Simulation summary

formula & symmetry & case & functional & remark & result \\
\hline
Pt3Pd5 & Cmm2 & -1% biaxial strain in the (001) plane & MACE-MPA-0 (machine-learned potential) & - & V/N 15.3 Å³/atom \\
K2Na2OI2 & I4/mmm & - & SevenNet-l3i5 (machine-learned potential) & - & single-crystal elastic constant C44 5.26 GPa; ν$_{H}$ 0.317; aggregate compressional wave velocity V$_{P}$ 3.025 km/s; transverse acoustic velocity v$_{T}$ in polycrystalline form 1.566 km/s; Θ$_{D}$ (elastic) 163.7 K \\
SnHfO$_{4}$ & Cmmm & - & LDA & without LO-TO splitting & ω$_{max}$(Γ) 785 cm⁻¹ \\
ordered Sn$_{0.75}$Si$_{0.25}$O$_{2}$ & R$\bar{3}$ & +0.8% biaxial strain in the (0001) plane & PBEsol & without LO-TO splitting & ω$_{max}$(Γ) 700 cm⁻¹ \\
ordered Ge$_{0.875}$Si$_{0.125}$ & Pmm2 & - & PET-MAD-S 1.6 (machine-learned potential) & - & V/N 22.5 Å³/atom \\
Ti4ZnSnC2 & P-6m2 & - & vdW-DF2 & - & E$_{f}$ -0.61 eV per atom \\
TiVSiGe & Pm & -0.8% biaxial strain in the (010) plane & PBEsol & - & V/N 14.0 Å³/atom \\
Li$_{6}$SnWS$_{8}$ & P$\bar{4}$2m & - & PBEsol & - & V/N 27.3 Å³/atom \\